Formula & Symmetry & Case & Method & Remark & Result \\
\hline
Sc3HfSn2C2 & P3m1 & (11-20)-oriented surface, 5.0-Å-thick slab & r²SCAN & - & E_vac − E_F 3.2 eV \\
orthorhombic CuGeO3 & Pmma & Mg on the Ge site, on 1 of 6 sublattice sites & r²SCAN & not the ground state & total magnetic moment per cell 4 μ_B; maximum atom-resolved spin moment 0.673 μ_B \\
ScHfZn2 & P4/mmm & neutral Zn-on-Hf antisite, 32-atom cell & PBEsol & - & density of states N(E) averaged over approximately E_F ± 0.4 eV 0.746 states/eV per atom \\
RbSrCl2Br & P4/mbm & (100)-oriented surface, 3.8-Å-thick slab & PBEsol & - & conduction band minimum below the vacuum level 2.2 eV \\
Hf3Ti2C2N3 & Imm2 & neutral vacancy on the Ti sublattice (next to 4 C and 2 N), 50-atom supercell & PBEsol & - & density of states N(E) averaged over approximately E_F ± 0.4 eV 0.255 states/eV per atom \\
Ir8Co & I4/mmm & (100)-oriented surface, 4.0-Å-thick slab & PBEsol & - & density of states N(E) averaged over approximately E_F ± 0.2 eV 1.139 states/eV per atom; spin polarisation in the vicinity of the Fermi level 1.37 %; maximum atom-resolved spin moment 1.698 μ_B \\
TaPt3Se8 & P-3m1 & S on the Se site (site 2 of 4), on 1 of 24 sublattice sites & r2SCAN+D3(BJ) & - & cell parameter a 3.655 Å; unit-cell edge length c 22.63 Å; ⟨d⟩ from the doped site to its 3 NNs 2.405 Å; lattice volume change on a per-atom basis -0.421 % \\
LaIr2Al2 & P4/nmm & (100)-oriented surface, 6.4-Å-thick slab & PBEsol & - & density of states N(E) averaged over approximately E_F ± 0.2 eV 0.589 states/eV per atom \\